DFT results

Q: What does r²SCAN give for LiBC (P63/mmc)?
A: The atomic volume is 7.6 Å^3/atom.

Task: estimate the r²SCAN result for the (123) surface of Pt6AuZn5 (Immm).
Answer: surface energy γ 1.44 J/m^2

Q: What does HSE06, on the structure from r2SCANh, of the electrons alone, at long wavelengths give for V2CaO6 (C2/m)?
A: The n_HSE06 is 1.864 and the HSE06 birefringence is 0.172.

Task: estimate the r2SCAN+rVV10 result for BeHg2Te3 (Cc).
Answer: heat of formation -0.24 eV per atom

Task: estimate the r²SCAN result for a (131)-oriented surface of Cu5SrP3 (Cmcm).
Answer: surface energy γ 0.91 J/m^2

Task: estimate the r2SCAN+rVV10 result for a (110)-oriented surface of InHg8 (C2/m).
Answer: work function 4.23 eV

Task: estimate the DD-r2SCANH with spin-orbit coupling result for AlGa3P4 (P-43m).
Answer: theoretical band gap E_g 2.40 eV

Task: estimate the r2SCAN+rVV10 result for a (10-17)-oriented surface of InSbTe2 (R-3m).
Answer: surface energy γ 0.38 J/m^2